Computed values

Calculations on TaCrC2 in P-6m2 with DFT (PBE) yield a crystallographic density Dx of 9.111 g/cm^3, a mean nearest-neighbour distance of 2.067 Å, a lattice constant a of 3.580 Å, a c of 4.218 Å and an average C-site bond length (4 nearest neighbors) of 2.078 Å.

With DFT (PBE), we obtain for SbSi2TaO8 in I-4m2 a crystallographic density Dx of 5.860 g/cm^3, a mean nearest-neighbour distance of 1.739 Å, a lattice constant a of 6.777 Å, a c of 6.008 Å and an average Sb-site bond length (8 nearest neighbors) of 2.336 Å.

Calculations on NbCrSi in #156 with DFT (PBEsol) yield a crystallographic density Dx of 6.539 g/cm^3, a mean nearest-neighbour distance of 2.468 Å, a lattice constant a of 3.010 Å, a c of 5.600 Å and an average Si-site bond length (6 nearest neighbors) of 2.558 Å. In experiments on NbCrSi (Fe2P type, P-62m), the density is 6.6 g/cm³ (direct density measurement).

With DFT (PBE), we obtain for In3Sc3B2N8 in #156 a crystallographic density Dx of 4.838 g/cm^3, a mean nearest-neighbour distance of 1.924 Å, a lattice constant a of 3.357 Å, a c of 21.56 Å and an average Sc-site bond length (4 nearest neighbors) of 2.081 Å.